r2SCAN predicts that Sc2TiO5 (space group Cmcm) (+2.4% biaxial strain in the (001) plane, other dimensions held) has a computed E_gap of 3.52 eV.